## ZrN (Fm-3m), interstitial He, most stable site, He next to 4 N and 4 Zr
r2SCAN meta-GGA results
vibrational energy ħω of He in the fixed host (lowest of three modes): 89 meV
vibrational energy ħω of He in the fixed host (middle of three modes): 89 meV
vibrational energy ħω of He in the fixed host (highest of three modes): 89 meV

## cubic trimolybdenum silicide (Pm-3n, no. 223), He<sub>i</sub>, lowest-energy site, He coordinated by 3 Mo and 2 Si
r2SCAN meta-GGA results
vibrational energy ħω of He in the fixed host (lowest of three modes): 61 meV
vibrational energy ħω of He in the fixed host (middle of three modes): 61 meV
vibrational energy ħω of He in the fixed host (highest of three modes): 72 meV

## NiSi2 (Fm-3m), interstitial He, most stable site, He next to 8 Si and 6 Ni
r2SCAN meta-GGA results
vibrational energy ħω of He in the fixed host (lowest of three modes): 83 meV
vibrational energy ħω of He in the fixed host (middle of three modes): 83 meV
vibrational energy ħω of He in the fixed host (highest of three modes): 83 meV

## cubic aluminium (Fm-3m, no. 225), interstitial He diffusion, at the highest-energy saddle point for 3D diffusion, He coordinated by 4 Al
r2SCAN meta-GGA results
vibrational energy ħω of He in the fixed host (lower of two modes across the path): 47 meV
vibrational energy ħω of He in the fixed host (higher of two modes across the path): 47 meV